r2SCAN gives the vanadium zirconium nitride VZr2N3 (I4/mmm) (remark: doubtful: it includes the strain energy of another functional's geometry) a ΔHf of -1.74 eV per atom.
PBEsol predicts that In4AlSb5 (Imm2) has a lattice parameter a of 4.572 Å, a cell length b of 22.80 Å, a c lattice constant of 6.431 Å, a ρ_calc of 5.426 g/cm3, a mean distance to the closest neighbouring atom of 2.761 Å and a minimum first-shell distance around In of 2.812 Å.